Simulation summary

PBE gives a nanosheet of In₂Sb₂S₃Te₂Se (remark: doubtful) an electron affinity (EA) of 4.0 eV. r2SCAN predicts that a nanosheet of tin platinum selenide SnPtSe₄ (biaxial in-plane strain ε = +3%) has an electron affinity (EA) of 4.8 eV. LDA gives a nanosheet of WMoS₂Se₂ (biaxial in-plane strain ε = +0.75%) an electron affinity (EA) of 4.3 eV. HSE06 predicts that a sheet of WO2 has an electron affinity (EA) of 5.1 eV. PBE+D3 predicts that a sheet of BiSbSe3 has an electron affinity (EA) of 4.9 eV. r2SCAN gives a nanosheet of silver bismuth chloride AgBiCl₄ an electron affinity (EA) of 4.4 eV. PBE predicts that a nanosheet of Bi₂GaSbTe₆ has an electron affinity (EA) of 4.8 eV. PBE0@PBE predicts that a sheet of CdI2 has an electron affinity (EA) of 3.1 eV. HSE06 predicts that a nanosheet of ScGe₂SbS₅ (biaxial in-plane strain ε = +2%) (remark: doubtful) has an electron affinity (EA) of 5.6 eV. LDA gives a nanosheet of cuprous chloride (CuCl) an electron affinity (EA) of 3.8 eV. PBEsol gives a nanosheet of indium gallium telluride In₃GaTe₄ (remark: doubtful) an electron affinity (EA) of 4.0 eV. HSEsol predicts that a sheet of WMoSe4 has an electron affinity (EA) of 3.6 eV. LDA gives a nanosheet of Cd₂SSe (remark: doubtful) an electron affinity (EA) of 4.9 eV. PW91 predicts that a nanosheet of zirconium titanium tin sulfide ZrTi₂SnS₈ (biaxial in-plane strain ε = +4%) has an electron affinity (EA) of 5.9 eV. PBE predicts that a sheet of HfSn3S8 (-1% biaxial strain in its plane) has an electron affinity (EA) of 5.8 eV. LDA predicts that a nanosheet of antimony(III) selenide (Sb₂Se₃) has an electron affinity (EA) of 4.6 eV.